trigonal Ni2In3 in P-3m1, #164, Y atom occupying an In lattice site (6-fold site), 11.1% Y doping; DFT (PBEsol); D(E) averaged from about 0.4 eV below to about 0.4 eV above E_F: 0.366 states/eV per atom